Simulation summary

According to r²SCAN+rVV10 shifted to the HSE06 gap, orthorhombic OSe3Sn4 in Pmn2_1, #31 has a static refractive index n(0) of 3.40, an optical dielectric constant of 11.5, a n(589 nm) of 4.07, a static electronic birefringence of 0.056, a Δn(589 nm) of 0.261 and an energy at which direct absorption first reaches 1 per micrometre of 1.57 eV.

At the r²SCAN level, Sr2Au4InGe3 in P-4m2 shows a volume per atom of 22.2 Å³/atom.